Computed values

| compound | symmetry | system | method | remark | result | lab value |
|---|---|---|---|---|---|---|
| 180° domain wall on the (11-20) plane in wurtzite Al0.250In0.750N | - | armchair 180° wall, one random site decoration, 240 sites | r2SCAN+rVV10 | - | a-axis lattice parameter (single domain) 3.421 Å; unit-cell parameter c in the single-domain state 5.531 Å | - |
| B2 RuSi | - | - | RPBE | - | lattice parameter a 2.950 Å | a = 2.9 Å (α, CsCl type) |
| wz-Al0.75Sc0.25N:Mg,Ti with 8.33% Mg and 8.33% Ti as percentages of all cation sites | - | σ = 0, single SQS configuration, Al28Sc12Ti4Mg4N48 | DFT-LDA | not checked against measurements | lattice parameter a 3.256 Å; c 4.892 Å | - |
| LaZnSn | P63/mmc, no. 194 | - | r2SCAN meta-GGA | - | lattice parameter a 4.582 Å; lattice constant c 17.363 Å | - |